DFT results

gaseous Mo(iPr)F4, name: tetrafluoro(isopropyl)molybdenum by ωB97M-V//ωB97X-D3(BJ) (remark: not checked against measurements) => adiabatic electron affinity 2.76 eV